formula & symmetry & system & theory & remark & result \\
\hline
Si–O bond cleavage in SiF3-OSiH3 (a cluster model of SiO2) by HF2⁻ in aqueous solution & - & explicit solvation by 3 further H2O, 1 mol dm⁻³ etchant, by an associative mechanism & ωB97M-V/C-PCM//B3LYP-D4 & this method missed its lab check & Gibbs energy barrier at 25 °C (largest rise from the reactants or any minimum reached first) 25.2 kJ/mol; log10 of the Eyring rate per bond in s⁻¹ (25 °C, 1 mol/L of etchant) 8.4 \\
surface-hydroxylated m-ZrO2(-111) (4.5 OH_br/nm²) & - & Cl atom (bonded to Si, and to Zr of the surface; accepting an H bond from O) of intact adsorbed Si2Cl6, at a coverage of 0.75/nm² & PBEsol ΔSCF on r²SCAN+rVV10 geometries & its lab check passed, but had no case like this; partly dissociated, with a bond stretched by over 18%; a bond of the surface opens & core-level Cl 2p3/2 binding energy (from the vacuum level of the adsorbate-free surface, calibrated to one measured line) 203.57 eV \\
antipolar orthorhombic (Pbca) HfO2 with Sc on 6.25% of the cation sites and P on 6.25% of the cation sites & - & stress-free, one quasi-random Hf28Sc2P2O64 cell & HSE06 on r²SCAN+rVV10 geometries & not checked against measurements & energy relative to the polar Pca21 phase 13.2 meV per formula unit \\
tetragonal intermetallic CuAl2 & No. 140 & Nb randomly substituted for Al, c = 6.2/100 per lattice site, or 9% relative to Al sites only & GGA-PBEsol & - & density 4.94 g/cm³; volume change from the perfect crystal with as many sites (uncertain by 0.5 points or more) 0.3 % \\